Crystal	Symmetry	System	Theory	Result
SnSTe	P2_1/m, monoclinic	+1% isotropic strain within the (010) plane	PBE+D3(BJ)	unit-cell parameter a 6.159 Å; lattice constant b 3.840 Å; c-axis length 6.809 Å; mass density 5.746 g/cc; average distance from each atom to its closest neighbor 2.724 Å; shortest center-to-vertex distance in the Sn coordination polyhedron 2.617 Å
Cd8S3Te5	P3m1, trigonal	-1% [0001] uniaxial strain	PET-OMat-S (machine-learned potential)	strain energy 0.518 meV/atom; uniaxial stress (tension positive) -0.513 GPa
Au3CuSn4	P2/m, monoclinic	-2.4% isotropic strain within the (010) plane	r2SCAN	unit-cell parameter a 5.326 Å; lattice constant b 4.448 Å; c-axis length 7.260 Å; mass density 10.90 g/cc; average distance from each atom to its closest neighbor 2.709 Å; shortest center-to-vertex distance in the Sn coordination polyhedron 2.751 Å
BeBrCl	Ima2	+2% uniaxial strain along [001]	r2SCAN+D3(BJ)	mean atomic volume 24.4 Å^3/atom